Calculated properties

When Br2 F1 Nb1 (No. 12) is calculated with rev-vdW-DF2, the formation energy per atom is -1.57 eV atom⁻¹.
When η-Mo3Mn3C is calculated with r2SCAN, the formation energy per atom is -0.05 eV atom⁻¹.